Computed values

Calculations on Tb2OS2 [P2_1/c, no. 14] with r2SCAN meta-GGA yield a C44 of 51.5 GPa, a C55 of 39.7 GPa, a C66 of 58.7 GPa, a C15 of -12.4 GPa, a C25 of -2.2 GPa and a C35 of -6.3 GPa.
Calculations on ZrNiSb [Pnma, no. 62] with r2SCAN meta-GGA yield a C44 of 71.0 GPa, a C55 of 62.9 GPa and a C66 of 69.7 GPa.
Calculations on La2Mo2Si2C [C2/m, no. 12] with r2SCAN meta-GGA yield a C11 of 216 GPa, a C12 of 102 GPa, a C13 of 57.3 GPa, a C22 of 167 GPa, a C23 of 70.6 GPa and a C33 of 190 GPa.
With r2SCAN meta-GGA, we obtain for Ca3Cu2Zn2Si4 [Immm] a C44 of 63.5 GPa, a C55 of 41.9 GPa and a C66 of 41.9 GPa.
Calculations on La3GaOS5 [Pnma] with r2SCAN meta-GGA yield a C11 of 123 GPa, a C12 of 48.5 GPa, a C13 of 41.0 GPa, a C22 of 141 GPa, a C23 of 55.7 GPa and a C33 of 129 GPa.
Calculations on VAu [C2/m] with r2SCAN meta-GGA yield a C11 of 169 GPa, a C12 of 113 GPa, a C13 of 126 GPa, a C22 of 160 GPa, a C23 of 112 GPa and a C33 of 182 GPa.
With r2SCAN+rVV10, we obtain for C18H18Cu3N18Na2O6 [P-1, no. 2] a C24 of 4.3 GPa, a C25 of 1.2 GPa, a C26 of -2.9 GPa, a C34 of 3.3 GPa, a C35 of 1.9 GPa and a C36 of 5.1 GPa.
With r2SCAN meta-GGA, we obtain for Li6B4O9 [P21/c] a C46 of -0.5 GPa.